First-principles data

InAuSSe (R3m), pressure: 2 GPa; PBE; change in cell volume -2.532 %
GaIn2NSb2 (P3m1); PBE; incompressibility 48 GPa
SnRuSr2O6 (I4/m), uniaxial strain ∥ [001]: +1%, transverse dimensions constant; PBEsol; density of electronic states g(E) within roughly 0.2 eV on either side of the Fermi level 0.501 states/eV per atom; spin polarization near E_F -99.66 %; largest on-site spin moment 1.061 μB; E(ε) − E(0) 1.258 meV per atom; σ (uniaxial, tension positive) 2.951 GPa
WZrSi4 (C2/m); PBE; average nearest-neighbor distance at the 10-coordinate Zr site 2.795 angstrom
Mn5Co4Fe3 (Pmmm); PBE (remark: doubtful); mean atomic volume 10.9 Å3/atom
SnGeF8 (C2/m), uniaxially strained by -1% along [010]; PBE+D3(BJ); calculated bandgap 3.45 eV
cubic BAs (F-43m); LDA; length of lattice vector a 4.748 angstrom; ρ_calc 5.320 g/cm3; mean nearest-neighbour distance 2.056 angstrom [experiment: a = 4.78 Å (zincblende, 298 K), density = 5.22 g/cm³]
Ga2AlP2As (Imm2); PBE; incompressibility 73 GPa